When CoNiCu (P3m1) (-3% [1-100] uniaxial strain) is calculated with EAM (force field), the energy relative to the unstrained cell is 6.415 meV/atom and the uniaxial stress, positive in tension is -6.026 GPa.

When Cu2TlGaS4 (I-4) is calculated with SevenNet-l3i5 (machine-learned potential), the bulk modulus is 67 GPa.

We ran PET-OMAD-S (machine-learned potential) on antifluorite lithium telluride (under uniaxial strain of -4.5% in the [001] direction, other dimensions fixed) and found that its energy relative to the unstrained cell is 6.242 meV/atom and its uniaxial stress, positive in tension is -2.110 GPa.

When AsPTe3 (C2/m) is calculated with PBE+D3(BJ), the volume is 26.2 Å³/atom.

We ran PET-OMat-S (machine-learned potential) on PtNi3AuZn3 (P-4m2) (+0.8% biaxial strain parallel to (100)) and found that its volume is 13.4 Å³/atom.

We ran PBE+D3(BJ) on orthorhombic zinc silicon nitride (Pna21) (-1.5% [010] uniaxial strain) and found that its volume is 10.2 Å³/atom.

We ran DFT-PBE on GeSi4C5 (R3m) (on the lattice of SnSi4C5) and found that its calculated smallest direct gap is 3.339 eV.

When MgCu4Sn (F-43m) is calculated with PET-OMAD-S (machine-learned potential), the volume is 14.1 Å³/atom.

When matlockite-type bismuth chloride oxide is calculated with PBE+D3(BJ) (remark: without LO-TO splitting), the highest zone-center phonon is 467 cm-1.

We ran GFN1-xTB (tight binding) on ordered Ge0.5Si2Sn0.5C2 (Imm2) (+2% biaxial strain parallel to (001)) and found that its density of states within about 0.2 eV of the Fermi level is 0.181 states/eV per atom, its energy relative to the unstrained cell is 8.320 meV/atom and its mean in-plane stress, positive in tension is 4.935 GPa.

We ran DFT-r2SCAN on Ni3Ag3Sn2 (P4mm) and found that its density of states within about 0.2 eV of the Fermi level is 0.538 states/eV per atom.

We ran DFT-r2SCAN on TiTa2NbO8 (Immm) (under 4 GPa) and found that its lattice constant a is 5.881 Å, its lattice constant b is 6.768 Å, its lattice constant c is 6.834 Å, its density is 7.700 g/cm³, its mean distance to the nearest neighbour is 1.995 Å and its shortest distance from O to its first shell of neighbours is 1.986 Å.

When Rb2Pd3S4 (Fddd) is calculated with DFT-PBEsol, the volume is 24.1 Å³/atom.

When ordered In0.4Ga0.6N (C2) (-2% [010] uniaxial strain) is calculated with GFN1-xTB (tight binding), the energy relative to the unstrained cell is 1.418 meV/atom and the uniaxial stress, positive in tension is -1.572 GPa.

We ran DFT-PBEsol on LuAP (R3c) (ε_biax = +1.6% in the (0001) plane, all other strains zero) (remark: doubtful) and found that its longest distance from Lu to its first shell of neighbours is 2.400 Å.

When NbZn2 (Fd-3m) is calculated with MACE-MPA-0 (machine-learned potential), the formation energy is -0.17 eV/atom.